First-principles data

Formula  Symmetry  Method  Result
AlBrHI  No. 164  DFT-LDA  V/N 19.0 Å³ per atom
PtTe₄Ti  No. 10  PBEsol+DMFT  largest lasting magnetic moment of any d shell in the paramagnetic regime 0.287 μB; maximum instantaneous local moment of a d shell 1.550 μB; m*/m_band 1.213
Hf2Nb2Ge3  C2/m  r2SCAN meta-GGA  V/N 18.1 Å³ per atom
IrLi₂Na₂O₄  No. 12  PBEsol+SOC  net magnetization 0.06 Bohr magnetons per atom